First-principles data

rigid-ion Morse (force field) gives Zn4SnSiO8 (F-43m) a lowest optical phonon at the zone centre (negative if imaginary) of 113.3 cm⁻¹.